free-standing (112) slab of tetragonal (P42/nmc) HfO2 with 8 cation layers, indexed on a 3.6 × 3.6 × 5.2 Å cell, with 3 NH3 taken up on each face per 36 Å² cell
functional: r2SCAN on r2SCAN+rVV10 geometries
remark: not checked against measurements; the film left that phase as it relaxed, and what it became depends on the search
surface excess energy per unit area relative to the parent crystal and gaseous NH3 at 0 K, averaged over both sides: 0.019 J m-2
total energy referenced to the bulk monoclinic (P21/c) crystal and isolated NH3 molecules at T = 0 K: 152.9 meV per cation
reaction energy per NH3 taken up by the bare film (negative if exothermic): -1.373 eV

a free-standing (111) film of 8 cation layers cut from polar orthorhombic (Pca21) ZrO2, polar axis c, with 4 H2O taken up on each face per 46 Å² cell
functional: one-shot HSE06 on r2SCAN+rVV10 orbitals and geometries
remark: not checked against measurements; includes the effect of the field from its faces' net charge
surface excess energy per unit area relative to the parent crystal and gaseous H2O at 0 K, averaged over both sides: -0.028 J m-2
total energy referenced to the bulk monoclinic (P21/c) crystal and isolated H2O molecules at T = 0 K: 57.3 meV per cation